compound; symmetry; case; method; remark; result; observed
half-Heusler NbFeSb; -; zirconium-for-niobium substitution, x_Zr = 25%; LAK; doubtful; "total spin magnetic moment of the cell 1 μB; largest local spin magnetic moment μ_spin 0.981 μB"; -
GeGaSbTe4; R3m; two-dimensional crystal, 1L nanosheet; DFT (LDA); doubtful; workfunction 5.08 eV; -
TaTiHf4Nb2Si8; Cmmm; -; DFT-PBEsol; doubtful: the cell and its end members may not have kept one structure; excess enthalpy over a mechanical mixture of Pmmm TiHf2NbSi4 and Pmmm TaHf2NbSi4 -1.134 meV atom⁻¹; -
cubic spinel ZnGa2O4; -; neutral interstitial oxygen, supercell size: 28 atoms, reference: pure elements; DFT (LDA); doubtful: it includes the strain energy of another functional's geometry; E_f 1.31 eV; -
LaYNb2O8; C2; molybdenum-for-niobium substitution (site 2 of 2), sublattice concentration 1/4; WC; -; energy of substitution 3.20 eV; -
HfO2; P42/nmc; (100) surface, 5.3 Å film; HSE06@PBE; -; calculated lowest direct band-gap energy E_dir 4.247 eV; bulk HfO2 (phase not stated): smallest direct gap = 5.9 eV
BiTaS2Se2; Cm; two-dimensional crystal, 2-layer-thick film; PBE+D3(BJ); -; cleavage energy 0.42 J m-2; -
Ba2CaMoO6; I4/m; lanthanum-for-barium substitution, sublattice concentration 1/6; DFT-PBE; doubtful: the moment doesn't fit the electron count, so bands are partly filled on this k-mesh; "calculated largest spacing between adjacent energy levels near the Fermi level 2.254 eV; calculated E_gap (HOMO-LUMO) 0.000 eV"; -
AgCoAl (100) surface; I4mm; 8.7 Å thick film; RPBE; -; N(E) within ~0.2 eV of EF 0.892 states/eV per atom; -
rutile TiO2; P42/mnm; Ta substituting for Ti, under -1% of biaxial strain in the (001) plane, 12.5% Ta; DFT-HSE06; doubtful; "total spin magnetic moment of the cell 0.500 μB; largest local spin magnetic moment μ_spin 0.102 μB"; -
ordered Ga0.75Al0.25N; P3m1; ε_biaxial = +3%, strain plane (0001); DFT-HSE06; -; "calculated largest spacing between adjacent energy levels near the Fermi level 3.265 eV; calculated E_gap (HOMO-LUMO) 3.265 eV"; Ga0.75Al0.25N (alloy, amorphous): optical gap = 4.1 eV (film, from transmission cutoff near 300 nm, UV-visible transmission)
CuScAsCl; R3m; two-dimensional crystal, 1L nanosheet; DFT-r2SCAN; -; N(E) within ~0.2 eV of EF 0.914 states/eV per atom; -
SrCaTi2O6; I-42m; -; rigid-ion Morse (force field); -; volume per atom 11.7 A^3/atom; -
RuNi; R-3m; (10-10) surface, 6.0 Å film; DFT-PBE; -; N(E) within ~0.2 eV of EF 1.706 states/eV per atom; -
sulvanite Cu3NbSe4; P-43m; Mo substituting for Nb, 1 in 4; DFT-r2SCAN; -; "length of lattice vector a 5.657 Å; mean distance between the dopant and its 4 nearest neighbours 2.417 Å; volume change per atom -0.421 %"; -
PdNi; C2/m; -; DFT-PBEsol; -; volume per atom 12.6 A^3/atom; -
Hf4N3; I4/mmm; (100) surface, 9.1 Å film; DFT-PBE; -; "mean nearest-neighbour distance 2.207 Å; geometric slab thickness excluding atomic radii 6.981 Å; minimum distance between any two atoms 2.148 Å"; -
ordered WSe1.75Te0.25; P3m1; neutral tungsten vacancy defect (site 3 of 4), supercell size: 36 atoms, reference: pure elements; rev-vdW-DF2; -; E_f 4.73 eV; -
NbAs (110) surface; I4_1md; 6.1 Å thick film; DFT-PBEsol; -; workfunction 3.90 eV; -
RhAsI; P3m1; two-dimensional crystal, 3-layer-thick film; DFT (LDA); doubtful; workfunction 4.79 eV; -
rutile VO2; P42/mnm; Cr substituting for V, 25% Cr; vdW-DF-cx; -; "N(E) within ~0.4 eV of EF 0.444 states/eV per atom; spin polarization near EF 77.56 %; total spin magnetic moment of the cell 4.973 μB; largest local spin magnetic moment μ_spin 2.434 μB"; -
CrPtTe2 (11-20) surface; P-3m1; 4.2 Å thick film; DFT-PBEsol; -; workfunction 4.49 eV; -
RuIn3 (001) surface; P4_2/mnm; 10.8 Å thick film; HSEsol; -; workfunction 4.40 eV; -
NbMo3S8; Pmm2; phosphorus-for-sulfur substitution (site 3 of 4), x_P = 6.25%; r²SCAN+D3(BJ); -; "length of lattice vector a 3.226 Å; b 12.03 Å; c lattice constant 5.590 Å; mean distance between the dopant and its 3 nearest neighbours 2.409 Å; volume change per atom -0.506 %"; -